## freestanding (-111)-oriented monoclinic Hf₀.₅Zr₀.₅O₂ (P21/c) thin film with a thickness of 5 cation layers, Hf and Zr on alternate atomic planes, top and bottom surfaces each with 4 O exchanged for 4 NH per 44 Å² cell
PBEsol on r²SCAN+rVV10 geometries results
remark: not checked against measurements
surface energy (mean of both faces, relative to the crystal and free NH3 and H2O at 0 K): 2.64 J/m²
energy relative to the bulk monoclinic (P21/c) phase and free NH3 and H2O at 0 K: 724.1 meV per cation
energy change from the bare film (per O replaced by NH, taking up NH3 and giving off H2O, negative if favorable): 1.037 eV

## vacuum-separated ZrO₂ (111) slab containing 4 cation planes and constructed from the non-centrosymmetric orthorhombic structure (space group Pca2_1), P ∥ c, F⁻(ads) on the P+ face and substitutional F_O on the P− face, 1 of each per 46 Å² cell
one-shot HSE06 on r²SCAN+rVV10 orbitals and geometries results
remark: not checked against measurements
surface energy (mean of both faces, relative to the crystal and free HF and H2O at 0 K): 0.72 J/m²
energy relative to the bulk monoclinic (P21/c) phase and free HF and H2O at 0 K: 321.3 meV per cation
energy of the crystal that it was cut from relative to the bulk monoclinic (P21/c) phase: 62.4 meV per cation
energy change from the bare film (per pair of charges put on the faces, taking up HF and giving off H2O, negative if favorable): -2.819 eV
change in ionisation energy from the bare film (from the bulk band edge, mean of both faces): -0.03 eV

## vacuum-separated HfO₂ (110) slab containing 16 cation planes and constructed from the non-centrosymmetric orthorhombic structure (space group Pca2_1), polar c axis, bare surfaces
PBEsol on r²SCAN+rVV10 geometries results
remark: not checked against measurements
surface energy (mean of both faces): 1.68 J/m²
energy relative to the bulk monoclinic (P21/c) phase: 299.6 meV per cation
energy of the crystal that it was cut from relative to the bulk monoclinic (P21/c) phase: 60.0 meV per cation
magnitude of the difference between its faces' vacuum levels: 0.02 eV